Simulation summary

FeGeAsO in No. 26
functional: DFT-r2SCAN
electrons per atom (filled shells, Fe 3d): 6.2
band centre from the Fermi level (filled shells, Fe 3d): -4.14 eV
electrons per atom (filled shells, Ge 4s): 1.6
band centre from the Fermi level (filled shells, Ge 4s): -6.80 eV
electrons per atom (filled shells, Ge 4p): 1.9
band centre from the Fermi level (filled shells, Ge 4p): -3.32 eV

Ba2CeCdS5 in No. 36
functional: r2SCAN+rVV10 shifted to the HSE06 gap
refractive index at long wavelengths: 2.40
electronic permittivity: 5.74
refractive index at 589 nm: 2.63
birefringence at long wavelengths: 0.110
birefringence at 589 nm: 0.185
onset of direct absorption at 1 per μm: 2.36 eV